We ran r2SCAN on magnesium oxide (MgO) (Fm$\bar{3}$m) (tensile axis ∥ [111], all other σ$_{ij}$ = 0) (remark: past the first instability in r2SCAN) and found that its true tensile stress (at 17.5% tensile strain) is 54.1 GPa, its true tensile stress (at 20% tensile strain) is 59.4 GPa, its true tensile stress (at 22.5% tensile strain) is 64.0 GPa, its true tensile stress (at 25% tensile strain) is 68.0 GPa, its true tensile stress (at 27.5% tensile strain) is 71.3 GPa and its true tensile stress (at 30% tensile strain) is 74.0 GPa.
When interstitially incorporated H close to where an amorphous HfO$_2$ film meets a single layer of MoS$_2$ (0.3 Å into the monolayer MoS2 from interface 1, bonded to 1 O at charge +1, bonded to 1 Hf at charge -1, Fermi level at the VBM of monolayer MoS2, against H2 molecules) is calculated with HSE06+D3(BJ) (remark: one site in one model; its depth differs with its charge; not checked against measurements), the formation energy (charge -1) is 2.82 eV.
When polar orthorhombic (Pca21) HfO2 with Lu on 12.5% of the cation sites and Ta on 12.5% of the cation sites (stress-free, one quasi-random Hf24Lu4Ta4O64 cell, uniform polarization reversal with oxygen crossing the cation planes, through Pbcm) is calculated with r2SCAN (remark: the same calculation in r2SCAN+rVV10 missed its lab check; real films switch at far lower fields), the intrinsic coercive field from the path's steepest slope (forward) is 18.7 MV/cm and the intrinsic coercive field from the path's steepest slope (backward) is 19.2 MV/cm.
When a carbon–aluminum defect pair (C$_{i}$–Al$_{Si}$) in 4H-SiC (4H polytype, charge 0, spin 1/2, on the quasi-cubic site of Si, about Cs symmetry, nucleus: Al with 5 C at 1.94 to 2.17 Å, part of the defect, 2.17 Å from the atom with the most spin) is calculated with HSE06 (remark: the isotropic part lacks core polarization), the principal ²⁷Al hyperfine value (smallest in size) is -5.73 MHz, the principal ²⁷Al hyperfine value (middle in size) is -6.03 MHz and the principal ²⁷Al hyperfine value (largest in size) is -6.83 MHz.